Computed values

crystal & symmetry & method & remark & result \\
\hline
neodymium platinum boride (NdPt2B) & P6222 & DFT (r2SCAN) & - & electric field gradient Vzz at B 0.95 ×10²¹ V/m²; EFG asymmetry parameter η at the B site 0.49; magnitude of the B quadrupole coupling constant 0.932 MHz; maximum boron nuclear quadrupole resonance (NQR) frequency 0.484 MHz \\
Y3Ni2B2N3 & I4/mmm & DFT (r2SCAN) & - & cell volume per atom 12.0 Å^3/atom \\
K2Cd(SeCN)4·2H2O & C2/c & r²SCAN + SOC & - & band gap Eg including spin-orbit coupling (r2SCAN) 3.36 eV \\
barium strontium tin oxide (Ba4SrSn3O12) & Im-3m & DFT (r2SCAN) & - & magnetization 0.075 T; DOS spin polarization at EF -100 % \\
CH3NH3InI3 & Pm & r²SCAN+rVV10 & - & magnitude of the In quadrupole coupling constant 48.0 MHz; maximum indium nuclear quadrupole resonance (NQR) frequency 7.99 MHz; electric field gradient Vzz at C 4.50 ×10²¹ V/m²; EFG asymmetry parameter η at the C site 0.01 \\
ThCuSi & P-6m2 & DFT (r2SCAN) & - & Th-projected spin moment magnitude from a calculation with spin-orbit coupling 0.14 Bohr magnetons; spin contribution to the total magnetic moment with SOC 0.48 μB per formula unit \\
terbium actinium indium oxide (TbAc2InO6) & P21/c & r²SCAN shifted to the HSE06 gap & - & n (λ = 589 nm, E nearly ⊥ ab) 2.02; refractive index for 589 nm light polarised parallel to the b-axis 2.04; n(589 nm) at 6° from the a axis 2.05 \\
rubidium yttrium neptunium selenide (Rb3Y3NpSe8) & R-3m & r²SCAN+rVV10 & - & effective mass of holes in the a–b plane 3.9 m0; mh* along c 34 m0 \\
Ag6AuZn intermetallic & Amm2 & DFT (r2SCAN) & - & formation energy per atom -0.04 eV atom⁻¹ \\
scandium tin molybdenum oxide (ScSnMoO6) & P42nm & r²SCAN+U & - & mean Mo spin moment together with the spin it induces in its surroundings 1 Bohr magnetons \\
Sc2MgFeC & P4/mmm & DFT (r2SCAN) & - & ⟨q_Bader⟩(Sc) 1.41 e; ⟨q_Bader⟩(Fe) -0.91 e; ⟨q_Bader⟩(C) -1.96 e \\
Mg4Rh2PdAg & R-3m & DFT (r2SCAN) & - & elastic tensor component C11 189 GPa; elastic tensor component C12 73.3 GPa; elastic tensor component C13 60.8 GPa; elastic tensor component C33 201 GPa; elastic tensor component C44 44.4 GPa; elastic tensor component C14 -16.9 GPa \\
vanadium(IV) carbonate & P21/c & r²SCAN+U & - & ⟨q_Bader⟩(V) 2.31 e; ⟨q_Bader⟩(C) 2.42 e; ⟨q_Bader⟩(O) -1.19 e \\
ordered InSe0.25S0.75 & Pmn21 & r²SCAN+rVV10 & - & DOS effective mass m*_DOS (holes) 2.2 m0; NV (300 K) 8e+19 cm^-3; E(VB) − E(VB−1) 0.00 eV \\
GaH2Cl3 & Cmcm & hybrid DFT (HSE06) & - & calculated smallest direct gap 4.63 eV; calculated band gap in the presence of spin-orbit coupling 4.63 eV \\
inverse spinel nickel cobalt oxide & Imma & r²SCAN+U & - & Pugh's ductility index (B/G) 2.71; longitudinal sound velocity 7.20 km/s; transverse sound velocity 3.58 km/s; average sound velocity 4.02 km/s; Debye temperature θD 568 K; amorphous limit of the lattice thermal conductivity 1.8 W m⁻¹ K⁻¹ \\
Sc4Ni2Cu3 intermetallic & P-3m1 & DFT (r2SCAN) & - & cell volume per atom 15.8 Å^3/atom \\
strontium palladium gallium silicide (Sr2Pd3GaSi4) & P-4m2 & DFT (r2SCAN) & - & formation energy per atom -0.65 eV atom⁻¹ \\
Zr2AgGa & Fm-3m & DFT (r2SCAN) & - & volume-specific absorption cross-section σ_abs/V of a small sphere in H₂O (400–700 nm) 16 μm²/μm³; volume-specific absorption cross-section σ_abs/V of a small sphere in H₂O (700–1350 nm) 4.6 μm²/μm³ \\
europium ytterbium copper antimonide (EuYbCu2Sb2) & P-3m1 & DFT (r2SCAN) & - & magnetic moment per atom 1.17 μB per atom \\
Mn3RhPd12 & P4/mmm & DFT (r2SCAN) & - & ⟨q_Bader⟩(Mn) 0.97 e; ⟨q_Bader⟩(Rh) 0.13 e; ⟨q_Bader⟩(Pd) -0.25 e \\
VFe2Ni intermetallic & R-3m & DFT (r2SCAN) & - & V 3d partial density of states at the Fermi level per eV per V atom 0.52; Fe 3d partial density of states at the Fermi level per eV per Fe atom 0.52; Ni 3d partial density of states at the Fermi level per eV per Ni atom 0.48 \\
calcium zirconium nitride (Ca7ZrN6) & Ibam & r²SCAN shifted to the HSE06 gap & - & long-wavelength limit of the optical refractive index n∞ 2.34; ion-clamped dielectric constant 5.47; index of refraction n for 589 nm light 2.52; Δn(λ → ∞) 0.053; birefringence at 589 nm 0.057; lowest photon energy with direct absorption coefficient α_dir ≥ 1 μm⁻¹ 2.53 eV \\
cerium europium aluminum oxide (CeEuAl2O6) & Imm2 & DFT (r2SCAN) & - & DOS at the Fermi level 1.00 per eV per atom \\
P & Amm2 & r²SCAN+rVV10 & - & occupation n_3p per P atom 3.3; barycentre of the filled part of the P 3p band referenced to the valence band edge Ev -4.36 eV \\
Sc4GaSe2S & P2/m & DFT (r2SCAN) & - & mean ε2 over 800–2500 nm (interband only, no Drude term) 17 \\
La4BiAsTe2 & P2/m & r²SCAN+rVV10 & - & average Bader volume of La 24.5 Å³; average Bader volume of Bi 44.4 Å³; average Bader volume of As 37.3 Å³; average Bader volume of Te 43.6 Å³ \\
ordered Ba0.5Sr0.5Pt & P-6m2 & DFT (r2SCAN) & - & magnitude of the Sr quadrupole coupling constant 48.8 MHz; maximum strontium nuclear quadrupole resonance (NQR) frequency 8.13 MHz \\
barium actinium neptunium sulfide (Ba2AcNpS6) & P21/c & r²SCAN+rVV10 & - & average Bader volume of Ba 27.8 Å³; average Bader volume of Ac 24.3 Å³; average Bader volume of Np 17.9 Å³; average Bader volume of S 32.9 Å³ \\
thallium cerium chromium oxide (TlCeCr2O8) & C2/m & r²SCAN+U & - & distance to the convex hull 67 meV atom⁻¹; density 4.37 g cm⁻³ \\
As8Te3 & R-3m & r²SCAN+rVV10 & metallic, and in good metals electrons carry most of the heat & Pugh's ductility index (B/G) 1.52; longitudinal sound velocity 3.54 km/s; transverse sound velocity 2.09 km/s; average sound velocity 2.32 km/s; Debye temperature θD 238 K; amorphous limit of the lattice thermal conductivity 0.51 W m⁻¹ K⁻¹ \\
sodium holmium scandium selenide (Na3Ho2ScSe6) & C2/m & r²SCAN+rVV10 & - & formation energy per atom -1.94 eV atom⁻¹ \\